With PBEsol, we obtain for the band of the symmetric C-H stretch of CH3 bonded to Si (one mode per cell) at the reacting site after the step SiH3CH3(g) → SiH2CH3* + H* (at two bonded surface atoms (bare Si and bare Si)) on Si(110) with adsorbed H covering the rest of the surface (slab model with a cell area of 1.3 nm²) (remark: not checked against measurements; the product may have lower forms) an integrated IR absorption intensity per cell, polarised along the surface normal of 1.6 km/mol. Calculations on the band of the N-H stretch of hydrogen-bonded NH2 bonded to Ga (3 modes per cell) on GaN(0001), with NH2 on three in four of the top Ga atoms and NH3 on the rest (1.0 nm² cell) with r2SCAN+rVV10 (remark: not checked against measurements; the slab has an unscreened polarization field) yield an integrated IR absorption intensity per cell, polarised along the surface normal of 0.0 km/mol. Calculations on the band of the bend of OH bonded to Si (mixed with the motion of the slab's own bonds; Si-O stretch of OH bonded to Si; the higher in wavenumber of 2 such; 5 modes per cell) at the reacting site before the step O-H* + Si(nPr)(OMe)3 → O-Si(nPr)(OMe)2* + MeOH on (101)-oriented alpha-cristobalite SiO2 with 4.9 Q3 Si-OH surface sites per nm² (slab model with a cell area of 1.6 nm²) with PBEsol (remark: not checked against measurements; rough, from few k-points) yield an in-plane infrared intensity Ix + Iy per cell of 390 km/mol. Calculations on the band of the rock of NH2 bonded to Si (the lower in wavenumber of 2 such; one mode per cell) at the reacting site after the step N-MoF5* + NH3 → N-MoF4(NH2)* + HF (earlier: MoF6 binds at N-H and loses F as HF; one surface proton had also moved) on (0001) surface of β-Si3N4 bearing 6.0 NH2 and 6.0 NH per square nanometer (slab model with a cell area of 1.5 nm²) with PBEsol (remark: not checked against measurements; the product may have lower forms; less sure, as it couples to atoms that were held; rough, from few k-points) yield an in-plane infrared intensity Ix + Iy per cell of 63 km/mol.